First-principles data

compound & space group & theory & result \\
\hline
Rb3LiSi4 & Pnma & r2SCAN & electron effective mass m$_n$* (density of states) 0.66 mₑ; effective density of states in the conduction band at 300 K 1.3e+19 cm⁻³; spacing of the two lowest CBs 0.00 eV; valence-band hole effective mass 1.6 mₑ; density of states effective mass of holes 3.0 mₑ; effective density of states at the valence band edge at 300 K 1.3e+20 cm⁻³ \\
hexagonal DyZn$_5$ & P6/mmm, No. 191 & r2SCAN & absorption cross section per particle volume (C$_{abs}$/V) for a small sphere immersed in water, 400 to 700 nm 11 μm²/μm³; absorption cross section per particle volume (C$_{abs}$/V) for a small sphere immersed in water, 700 to 1350 nm 5.8 μm²/μm³ \\
Ca2AgIn & Fm-3m & r2SCAN & average Bader charge of Ca 1.33 e; average Bader charge of Ag -1.20 e; average Bader charge of In -1.46 e \\
tetragonal SnBi & I$\bar{4}$m2, No. 119 & r2SCAN+rVV10 & unscreened Drude plasma energy 8.69 eV; minimum unscreened plasma energy over polarizations 8.41 eV; lowest plasmon energy 14.26 eV; −ε$_1$/ε$_2$ at 633 nm 2.1; fraction of incident sunlight absorbed by an opaque specimen 14 %; T$_{vis}$ of a 10 nm film 20 % \\
SrMg4ZnIn2 & R-3m & r2SCAN & shear modulus of elasticity 18.5 GPa; tensile modulus 47.1 GPa; Poisson's ratio ν 0.27; ρ 4.07 g/cm³; inverse volume compressibility 32.0 GPa; universal anisotropy index (5G_V/G$_R$ + K$_V$/K$_R$ − 6) 0.59 \\
Ti6Fe5Ir & Cmmm & r2SCAN & Ti 3d partial density of states at the Fermi level per eV per Ti atom 0.27; Fe 3d partial density of states at the Fermi level per eV per Fe atom 0.58; Ir 5d partial density of states at the Fermi level per eV per Ir atom 0.16 \\
Ba2(Se2O5)(SeO3) & P-1 & r2SCAN & second-order elastic constant C$_{44}$ 11.7 GPa; second-order elastic constant C$_{55}$ 22.2 GPa; second-order elastic constant C$_{66}$ 7.4 GPa; second-order elastic constant C$_{14}$ 0.6 GPa; second-order elastic constant C$_{15}$ -5.2 GPa; second-order elastic constant C$_{16}$ -2.2 GPa \\
Zr3Nb2Ga3 & P63/mcm & r2SCAN & L* 79; a* -1; yellowness (b*) 6; chroma in the CIE L*a*b* colour space 7 \\